{"formula": "Rb₂Zn₂OSe₂", "sg": "#12", "case": "uniaxial ε_[100] = +2%, ε_⊥ = 0", "xc": "DD-r²SCANH", "computed band gap E_g [eV]": 3.79}
{"formula": "CrGa₂S₄", "sg": "#164", "case": "+1.5% equibiaxial strain in (0001), other strain components zero", "xc": "PBEsol+DMFT", "maximum long-time d-shell magnetic moment in the paramagnetic phase [μB]": 3.905, "largest instantaneous d-shell magnetic moment [μB]": 4.025}